* Hf₂GeO₂ (P1̄): r²SCAN volume 14.5 Å³/atom
* CaAl2HfO6 (C2/c): r²SCAN volume 12.1 Å³/atom
* nickel monoselenide (NiSe) (Cmc2₁): r²SCAN+rVV10 (remark: the magnetic order is undecided) net magnetic moment 0.00 μB/atom
* HgSnAs₂ (Pmma): r²SCAN formation energy 0.04 eV/atom
* zirconium(IV) silicate (ZrSiO₄) (P2/c): r²SCAN net magnetic moment 0.00 μB/atom
* MnCo3 (Immm), (112) surface: r²SCAN work function 4.44 eV
* manganese mononitride (MnN) (Pmn2₁): PBEsol volume 9.5 Å³/atom
* Zr₂Te₅ (Pmma): r²SCAN+rVV10 net magnetic moment 0.00 μB/atom
* MgV2Se4 (C2/m): HSE06+D3 theoretical band gap 1.50 eV
* IrMo₃Te₅ (P1̄): r²SCAN+rVV10 density 7.50 g/cm³, energy above competing phases 46 meV/atom
* Nb₂Cr₂C₃ (R3̄m): r²SCAN formation energy -0.36 eV/atom
* TiTaF₇ (I4/mmm): r²SCAN+U+rVV10 formation energy -3.48 eV/atom
* Na₂HgZnBr₄ (I4̄2m): HSE06 theoretical least direct gap 4.18 eV, theoretical band gap with spin-orbit coupling 3.64 eV
* Rb3Ni2Cl9 (P2/c): r²SCAN largest atomic moment 0.89 μB, magnetisation 0.06 T, lead of parallel spins over the best other order 2.3 meV per magnetic atom
* magnesium metagermanate ilmenite: r²SCAN density 4.96 g/cm³, energy above competing phases 9 meV/atom, cohesive energy 5.16 eV/atom; vs observed: density = 4.97 g/cm³ (ilmenite)
* Cu₂Hg₂SnSe₅ (C2): r²SCAN+rVV10, harmonic lowest optical phonon at Γ (negative if imaginary) by r2SCAN 20 cm⁻¹, highest phonon at Γ without the LO shift by r2SCAN 227 cm⁻¹, lowest phonon among the waves that double the cell (negative if imaginary) by r2SCAN 16 cm⁻¹, most imaginary phonon (negative, or 0 if there is none) by r2SCAN 0 cm⁻¹, top of the phonon spectrum by r2SCAN 232 cm⁻¹, mean phonon frequency by r2SCAN 124 cm⁻¹